DFT results

compound & system & functional & greatest force pulling the H back [eV/Å] & rise of the H at the greatest force [Å] & angle of its flight from the normal (as the H comes clear) [degrees] & kinetic energy of its lateral motion (as the H comes clear) [eV] & kinetic energy of the slab (as the H comes clear) [eV] & largest displacement in the slab (as the H comes clear) [Å] \\
\hline
H-terminated Ge(110) (one H per surface Ge atom) & recoil ejection of H from the surface, outermost H coordinated to 1 Ge of the surface, one run after a 3.397 eV kick straight out along the normal, lateral cell area 1.36 nm², 0 K & r2SCAN molecular dynamics & 2.49 & 0.62 & 37 & 0.12 & 0.02 & 0.03 \\